First-principles data

DFT-PBEsol run on Sr2ErPt4Si3 (P-4m2) finished: largest atomic spin magnetic moment = 2.549 μB